Computed values

O vacancy with 2 added H near the a-HfO2/a-SiO2 interface (model 2), 1.0 Å deep in a-HfO2, measured from interface 1
functional: DFT-r2SCAN
remark: one site in one model; a metastable level in HSE06; the passivant doesn't stay bonded at the defect; the same calculation in HSE06 missed its lab check
transition level above valence band of amorphous HfO2 (+3/+2): 0.57 eV